Computed values

Formula & Space group & System & Method & Remark & Result \\
\hline
Ti2SiMoC4 & P3m1 & - & r2SCAN & - & lowest Γ-point phonon frequency excluding acoustic modes (imaginary reported as negative) 79.41 cm^-1 \\
AuGaMgY & F-43m & uniaxial strain ∥ [110]: +2% & PBEsol & without LO-TO splitting & maximum zone-center phonon frequency (no LO-TO splitting) 219 cm^-1 \\